- a single Ni adatom on Ru(0001) under 3% of biaxial tension: r2SCAN+rVV10 (remark: the program warned about an electronic state) ΔE_hcp-fcc -0.217 eV
- monoclinic hafnium(IV) oxide [P21/c], Hf-site Na, charge state -3, C1 symmetry: HSE06 at r2SCAN's lattice mean separation of the defect's sodium atom from 3 neighbouring oxygen atoms 2.226 Å
- V_O with 2 N substituting for 2 adjacent O, near the amorphous Al2O3/amorphous InGa3Zn2O8 interface, at a depth of 0.3 Å in amorphous InGa3Zn2O8 from interface 1: HSE06 (remark: one site in one model; involves a charge at which two N have bonded as N2 or its anion; the defect moves or rebonds away from this site; includes a wider rearrangement of the stack; an unsure charge correction; this method missed its lab check) thermodynamic charge-state transition energy (+6/+3) measured from the valence band top of amorphous InGa3Zn2O8 2.03 eV
- ZrO2 (Pca2₁), film constrained in plane to the (101) net of the polar phase, biaxially strained by +2%, in its own energetically favored orientation: r2SCAN+rVV10 Zr effective coordination number 6.7, mean bond distance of Zr to its bonded neighbours 2.156 Å, O effective coordination number 3.4, mean bond distance of O to its bonded neighbours 2.156 Å
- clean GaSb (110), reaction Al(CH3)3(g) → Al(CH3)2* + CH3* (dissociative adsorption; Al(CH3)2 goes to the Sb atom and CH3 to the Ga atom) at two bonded surface atoms (bare Ga and bare Sb), 1.58 nm² supercell: transition-state theory on r2SCAN+rVV10 (remark: this method missed its lab check on barriers) base-10 logarithm of the per-site rate (s⁻¹, per free site) of barrier crossing from the gas at 1 Torr and 400 °C 4.1, base-10 logarithm of the per-site rate (s⁻¹, per free site) of barrier crossing from the gas at 1 Torr and 550 °C 3.3, base-10 logarithm of the per-site rate (s⁻¹, per free site) of barrier crossing from the gas at 1 Torr and 700 °C 2.8, log10(k/s⁻¹) from the adsorbed state at 400 °C 11.4, log10(k/s⁻¹) from the adsorbed state at 550 °C 11.6, log10(k/s⁻¹) from the adsorbed state at 700 °C 11.8
- reaction Co(acac)3* + H* → Co(acac)2* + Hacac* on Co/Si-terminated CoSi2(110), Hacac: acetylacetone (enol), acac: acetylacetonate: harmonic transition-state theory on RPBE//rev-vdW-DF2 (remark: only an estimate, as no saddle converged) log10(kf/s⁻¹) at 200 °C, per site at unit coverages 5.9, log10(kf/s⁻¹) at 300 °C, per site at unit coverages 7.3, log10(kf/s⁻¹) at 400 °C, per site at unit coverages 8.3, log10 kb (s⁻¹ per site, unit coverages) at 300 °C -3.8
- sublimation 1/4 Na4(C8H6F6NO)4(s) → NaC8F6H6NO(g) (C8H6F6NO has SMILES C=CCN=C(C=C([O-])C(F)(F)F)C(F)(F)F), molecular solid with P21/c symmetry, 4-formula-unit primitive cell, idealized ordered version of a disordered crystal: r2SCAN-D4//rev-vdW-DF2 (remark: the same calculation in rev-vdW-DF2 missed its lab check on differences between like compounds) electronic sublimation energy (no vibrational corrections) 161.8 kJ mol⁻¹, sublimation enthalpy at 298 K, estimated as the static lattice energy magnitude minus 2RT 156.8 kJ mol⁻¹
- Si(110), with one H on each top Si atom, etch step (*Si)(*SiH)2Si(OCH3) + HF(g) → (*Si)(*SiH)SiF(OCH3) + *SiH2 (HF breaking the Si-Si chain bond), 1.25 nm² cell: r2SCAN+rVV10 (remark: its k-points omit Γ, so the gap may be too wide) slab HOMO energy vs. vacuum before the reaction step -5.06 eV, position of the slab's lowest empty level prior to reaction, with the vacuum level set to zero -2.97 eV
- amorphous InGaZnO_x (In/Ga/Zn molar ratio 1/3/6), O atom (bonded to 1 In, 1 Ga and 1 Zn; 3.81 Å from the defect) at interstitial H (charge +1; as a hydroxyl; nearest metals Ga at 2.5 Å, Zn at 2.6 Å, In at 3.0 Å, Zn at 3.0 Å and Zn at 3.1 Å): r2SCAN (remark: such values missed their lab check; a learned potential made the glass) ¹⁷O quadrupole coupling C_Q (eQV_zz/h) 5.04 MHz, asymmetry parameter η of the electric field gradient tensor 0.39
- sinoite (disilicon dinitride oxide), Si-site Bi, charge 0, spin 1/2, about C1 symmetry, nucleus: N with 2 Si at 1.69 to 1.70 Å and 1 Bi at 2.12 Å, 3.46 Å from the atom with the most spin: DD-PBE0 on HSE06 geometries ¹⁴N isotropic hyperfine coupling constant 23.2 MHz, axial part b of the ¹⁴N hyperfine interaction (A∥ = a_iso + 2b) 3.71 MHz, ¹⁴N NQCC -2.73 MHz, Voronoi atomic spin population ρ 0.066 electrons
- aqueous GaCl2(H2O)-AsH2 + HBr reaction (Ga–As cleavage, GaAs cluster model), route starting with metal binding of the new group, in 1 M pre-associated etchant with 3 extra explicit solvent waters: r2SCAN-D4/SMD//B3LYP-D4 (remark: this method missed its lab check; the change with temperature is unreliable; the metal has fewer neighbors than in many solids, so may react far more easily than its film; the metal may hold too few waters; ωB97M-V's barriers on metals are below measured ones) log10 of the reaction rate per bond in 1/s from the Eyring equation at 80 °C with the preassociated etchant complex at 1 M 5.7
- Mg3CdTe4 [P-43m], Te-site As, ordered phase of the alloy: HSE06 (remark: spin-orbit coupling matters here, and is left out; the host's gap may be too narrow; not checked against measurements) (+/−) charge transition level above the VBM 0.61 eV, (+/−) charge transition level below the CBM 2.14 eV